We ran PBEsol on TiTaRe2 (space group P4mm) and found that its density of states within about 0.2 eV of the Fermi level is 0.494 states/eV per atom, its mean Fermi velocity is 5.546 10⁵ m/s, its shear modulus (Hill average) is 112.5 GPa, its Young's modulus (Hill average) is 295.1 GPa, its elastic constant C11 is 407.2 GPa and its elastic constant C12 is 198.9 GPa.
We ran vdW-DF on CaPd2As2 (space group I4/mmm) and found that its density of states within about 0.2 eV of the Fermi level is 0.419 states/eV per atom.
When ordered Hf0.5Ti0.25Zr0.25N (space group I-4m2) (cell parameters taken from Hf2TiNbN4) is calculated with RPBE, the density of states within about 0.2 eV of the Fermi level is 0.357 states/eV per atom.
When CaMo2As2 (space group I4/mmm) is calculated with PBEsol, the density of states within about 0.2 eV of the Fermi level is 0.703 states/eV per atom.